Computed values

Compound  Space group  System  experiment  Method  Remark  Result
monoclinic LiS2Sb  C2/c, No. 15  -  -  r2SCAN+SOC  The undoped crystal's own electrons and holes change the coefficient by 10 μV/K or more up to 10¹⁸ per cm³ at 600 K and up to 10¹⁹ at 900 K, and the second set's often at heavier doping and lower temperature too. Those values hang on the gap, and on giving electrons and holes the same relaxation time. r2SCAN usually makes a gap too narrow. HSE06 gives these bands a gap of 0.92 eV  Seebeck coefficient along the maximum-conductivity direction at zero doping and T = 300 K -126 uV/K; Seebeck coefficient S of the undoped material at 300 K along the axis of second-highest conductivity -43 uV/K
hexagonal AuS2V  P63/mmc, No. 194  -  -  DFT-HSE06  -  calculated band gap 0.51 eV
hexagonal Ba3InO9Rh2  P63/mmc, No. 194  -  -  r2SCAN shifted to the HSE06 gap  -  calculated absorption onset energy minus bandgap 0.17 eV; direct-transition absorption onset at α = 10 × 10⁴ cm⁻¹ 0.97 eV; α at 589 nm (direct transitions only) 16 per μm; theoretical maximum power conversion efficiency of a 0.5 μm thick solar cell from direct absorption 23.7 %
CuF3  Im-3  at 300 K  -  DFT-r2SCAN  -  phonon frequency at which cumulative κ_lat reaches 50% of the total 83 1/cm; phonon frequency at which cumulative κ_lat reaches 90% of the total 291 1/cm
rhombohedral iridium trifluoride (IrF3)  R-3c, No. 167  -  -  DFT-r2SCAN  -  electric field gradient (EFG) Vzz at iridium nuclei -3.32 ×10²¹ V/m²; iridium electric field gradient (EFG) asymmetry parameter 0.00; absolute value of eQV_zz/h at the iridium nucleus 65.6 MHz; highest nuclear quadrupole resonance frequency of iridium 32.8 MHz
trigonal CrMoO6W  P-31c, No. 163  -  -  r2SCAN+SOC  -  magnetic anisotropy constant K -0.59 MJ/m³; MAE -0.19 meV per magnetic atom
rhombohedral AuC2Hf4N  R-3m, No. 166  gold-197 Mössbauer spectra  -  DFT-r2SCAN  -  ΔEQ(Au) -4.84 mm/s; electric field gradient (EFG) Vzz at gold nuclei -45.6 ×10²¹ V/m²; gold electric field gradient (EFG) asymmetry parameter 0.00
orthorhombic BrGaGe  Cmcm, No. 63  -  -  r2SCAN+rVV10 shifted to the HSE06 gap  -  α at 589 nm (direct transitions only) 9.3 per μm
monoclinic Sr2Ru3O10(110)/orthorhombic Ba3P4(100)  -  -  -  r2SCAN+rVV10  -  interface dipole potential step ΔV 2.42 eV
tetragonal Au4Pd4Sn  I4/mmm, No. 139  -  -  DFT-r2SCAN  -  absolute value of eQV_zz/h at the gold nucleus 116 MHz; highest nuclear quadrupole resonance frequency of gold 61.0 MHz
tetragonal Au4InY2Zn  P4/mmm, No. 123  gold-197 Mössbauer spectra  -  DFT-r2SCAN  -  ΔEQ(Au) -0.10 mm/s
hexagonal Au5Fe  P-62m, No. 189  -  -  r2SCAN+SOC  -  m_orb(Fe) for M ∥ c 0.069 μB; orbital moment per Fe atom (M ∥ a) 0.004 μB
trigonal Eu2I6Sr  P-31m, No. 162  -  -  r2SCAN+U  -  Curie-Weiss temperature θCW 2.3 K
tetragonal AuFeV  I4mm, No. 107  -  -  r2SCAN+SOC  -  m_orb(V) for M ∥ c -0.017 μB; m_orb(Fe) for M ∥ c 0.041 μB; m_orb(Au) for M ∥ c -0.010 μB; orbital moment per V atom (M ∥ a) -0.017 μB; orbital moment per Fe atom (M ∥ a) 0.024 μB
orthorhombic MnNiNp2S5  Cmc21, No. 36  -  -  DFT-r2SCAN  -  absolute value of eQV_zz/h at the manganese nucleus 18.0 MHz; highest nuclear quadrupole resonance frequency of manganese 5.11 MHz
orthorhombic BiCa3P  Pnma, No. 62  -  -  r2SCAN+SOC  The undoped crystal's own electrons and holes change the coefficient by 10 μV/K or more up to 10¹⁸ per cm³ at 900 K, and the second set's often at heavier doping and lower temperature too. Those values hang on the gap, and on giving electrons and holes the same relaxation time. r2SCAN usually makes a gap too narrow  thermoelectric power of the undoped crystal parallel to the b axis at 900 K 188 uV/K
orthorhombic Ga3Mn  Pnma, No. 62  -  -  r2SCAN+SOC  -  Mn orbital moment for magnetization along the b axis 0.011 μB; m_orb(Mn) for M ∥ c 0.010 μB
tetragonal CrGa2Pt9  P4/mmm, No. 123  -  -  r2SCAN+SOC  -  magnetic anisotropy constant K 0.26 MJ/m³; MAE 0.29 meV per magnetic atom
orthorhombic FeNi2  Cmcm, No. 63  -  -  r2SCAN+SOC  -  orbital moment per Fe atom (M ∥ a) 0.056 μB; m_orb(Fe) for M ∥ c 0.054 μB
orthorhombic Cu2MgS4Si  Pmn21, No. 31  structure relaxed at the r²SCAN level  band gap = 3.2 eV (orthorhombic)  G0W0 from PBE  -  calculated lowest direct bandgap 3.16 eV
hexagonal Hf2Mn3Si  P63/mmc, No. 194  -  -  DFT-r2SCAN  -  Curie-Weiss temperature θCW -919 K
orthorhombic SbScTe3  Pnma, No. 62  -  -  r2SCAN+SOC  The undoped crystal's own electrons and holes change the coefficient by 10 μV/K or more up to 10¹⁸ per cm³ at 600 K and up to 10¹⁹ at 900 K, and the second set's often at heavier doping and lower temperature too. Those values hang on the gap, and on giving electrons and holes the same relaxation time. r2SCAN usually makes a gap too narrow. HSE06 gives these bands a gap of 0.95 eV  intrinsic Seebeck coefficient along the c axis at 300 K -150 uV/K
rhombohedral NpO4Pr  R-3m, No. 166  -  -  DFT-r2SCAN  4f levels left out  formation energy E_f calculated with spin–orbit coupling (SOC) -3.565 eV/atom
V6CrAl2  P-3m1  -  -  r2SCAN+SOC  -  local orbital moment on Cr with [0.50 1 0.10] as the spin quantisation axis -0.007 μB; orbital moment per Cr atom (M ∥ a) -0.010 μB